- zinc-blende Si$_{0.5}$Ge$_{0.5}$ in F$\bar{4}$3m, no. 216: GFN1-xTB (tight binding) isotropic aggregate V$_{P}$ 5.954 km/s, v$_{t}$ (polycrystal) 3.280 km/s, Debye temperature Θ$_{D}$ from the average sound velocity 381.9 K
- cubic Co-Pt compound Co$_{3}$Pt in Pm$\bar{3}$m, no. 221: EAM (force field) isotropic aggregate V$_{P}$ 4.523 km/s, v$_{t}$ (polycrystal) 2.049 km/s, Debye temperature Θ$_{D}$ from the average sound velocity 301.6 K